SnCdRb$_{2}$Cl$_{6}$ in R-3, no. 148, substitutional calcium on the rubidium site, 1 in 8; r2SCAN-L (remark: doubtful: it includes the strain energy of another functional's geometry); substitution energy -0.11 eV
Ag$_{2}$PdY$_{3}$ in P4/mmm, no. 123, substitutional platinum on the palladium site, 1 in 4; vdW-DF-C09 (remark: doubtful: it includes the strain energy of another functional's geometry); substitution energy -0.77 eV
Ta$_{2}$Ti$_{2}$Ge$_{3}$Si$_{5}$ in C2, no. 5, substitutional arsenic on the silicon site (next to 4 Ge, 5 Si, 3 Ta and 2 Ti), 1 in 10; r2SCAN meta-GGA; substitution energy 0.35 eV
Zn$_{2}$Sr$_{2}$Sb$_{2}$O in P6$_{3}$/mmc, no. 194, substitutional boron on the zinc site, 1 in 12; r2SCAN meta-GGA; substitution energy 2.06 eV
tetragonal perovskite TiPbO$_{3}$, substitutional tin on the lead site, 1 in 8; r2SCAN+rVV10; substitution energy 0.37 eV
Sn$_{3}$ZrS$_{5}$Se$_{3}$ in P3m1, no. 156, substitutional tellurium on the sulfur site (site 3 of 5), 1 in 15; optB86b-vdW (remark: doubtful: it includes the strain energy of another functional's geometry); substitution energy 1.27 eV
TeO$_{2}$ in Ima2, no. 46, substitutional nitrogen on the oxygen site (site 2 of 3), 1 in 32; r2SCAN meta-GGA (remark: doubtful: it includes the strain energy of another functional's geometry); substitution energy 4.45 eV
Hf$_{2}$SrN$_{3}$ in C2/m, no. 12, substitutional fluorine on the nitrogen site (4-fold site), 1 in 15; r2SCAN meta-GGA (remark: doubtful); substitution energy -0.47 eV
Ni$_{3}$RhY$_{4}$ in Pmm2, no. 25, substitutional platinum on the nickel site (site 1 of 3), 1 in 12; PET-OMat-S (machine-learned potential); substitution energy -1.67 eV
Al$_{3}$Ga$_{3}$PAs$_{5}$ in P1, no. 1, substitutional silicon on the arsenic site (site 2 of 5), 1 in 10; r2SCAN+D3(BJ) (remark: doubtful: it includes the strain energy of another functional's geometry); substitution energy 2.24 eV
La2Ir5Ni5 in Pmmm, Co substituting for Ir (next to 4 Ir and 4 Ni), 1 in 10; r2SCAN-L (remark: doubtful: it includes the strain energy of another functional's geometry); substitution energy 0.81 eV
TiZr$_{4}$HfN$_{6}$ in P3m1, no. 156, substitutional molybdenum on the zirconium site (site 1 of 4), 1 in 16; DFT (PBEsol); substitution energy 3.16 eV
GaInPSb in P-4m2, no. 115, substitutional arsenic on the antimony site (next to 4 Ga), 1 in 8; SOGGA; substitution energy -0.42 eV
beta-As$_{2}$Te$_{3}$ in R-3m, no. 166, substitutional sulfur on the arsenic site, 1 in 14; SevenNet-0+D3(BJ) (machine-learned potential); substitution energy 0.37 eV
SbTe in P-3m1, no. 164, substitutional phosphorus on the antimony site (site 2 of 3), 1 in 24; vdW-DF3-opt1; substitution energy 0.82 eV
AuCs$_{4}$HCl$_{2}$ in P2/m, no. 10, substitutional oxygen on the chlorine site (site 1 of 2), 1 in 8; r2SCAN meta-GGA; substitution energy 3.12 eV
Ti$_{3}$Cu$_{2}$O$_{8}$ in C2/m, no. 12, substitutional niobium on the titanium site (site 1 of 2), 1 in 6; r2SCAN meta-GGA (remark: not the ground state); substitution energy 0.91 eV
ZnCu$_{2}$GeTe$_{4}$ in I-42m, no. 121, substitutional lead on the copper site, 1 in 8; DFT (PBEsol); substitution energy 1.20 eV
Ti2NbSn in P4/mmm, Ta substituting for Ti, 1 in 16; rVV10 (remark: doubtful: it includes the strain energy of another functional's geometry); substitution energy 0.43 eV
Zr2Pd9Al in P4/mmm, Ta substituting for Zr, 1 in 4; mBEEF (remark: doubtful: it includes the strain energy of another functional's geometry); substitution energy 1.40 eV
Zr3In2Al in P4/mmm, Tl substituting for Al, 1 in 4; N12 (remark: doubtful: it includes the strain energy of another functional's geometry); substitution energy 0.90 eV
Al$_{2}$Zn$_{2}$Y in I4/mmm, no. 139, substitutional gallium on the aluminum site, 1 in 10; OFR2 (remark: doubtful: it includes the strain energy of another functional's geometry); substitution energy -0.01 eV
cubic antiperovskite Cu$_{3}$PdN, substitutional sulfur on the nitrogen site, 1 in 8; MS1 (remark: doubtful: it includes the strain energy of another functional's geometry); substitution energy 1.39 eV
BaCu2P2 in Cmme, As substituting for P (4-fold site), 1 in 12; DFT (PBEsol) (remark: doubtful: it relaxed to a cell whose proportions differ from the given one's by over 8%); substitution energy 0.07 eV
AlVSc$_{2}$O$_{6}$ in R3, no. 146, substitutional tin on the vanadium site, 1 in 4; DFT (PBEsol); substitution energy 2.58 eV
Pd$_{6}$LaSi$_{4}$ in P-6m2, no. 187, substitutional germanium on the silicon site (9-fold site), 1 in 12; HSE06 hybrid DFT; substitution energy 0.41 eV
R-phase FeBiO$_{3}$, substitutional sodium on the iron site, 1 in 8; r2SCAN meta-GGA; substitution energy 1.74 eV
ZnRuTi$_{2}$ in P4/mmm, no. 123, substitutional gallium on the zinc site, 1 in 8; DFT (PBEsol); substitution energy -0.59 eV
FeRuMgP$_{2}$ in I-4m2, no. 119, substitutional platinum on the ruthenium site, 1 in 5; TM (remark: doubtful: it includes the strain energy of another functional's geometry); substitution energy 0.43 eV
Ti3NbGe8 in C222, W substituting for Ti (site 2 of 2), 1 in 6; PET-OMat-S (machine-learned potential); substitution energy 1.54 eV
PtRu$_{5}$ in P-62m, no. 189, substitutional iridium on the ruthenium site (next to 3 Pt and 9 Ru), 1 in 30; SevenNet-l3i5 (machine-learned potential); substitution energy -0.01 eV
MnAl5 in P21/m, Sn substituting for Al (site 4 of 4), 1 in 30; r2SCAN meta-GGA; substitution energy 0.54 eV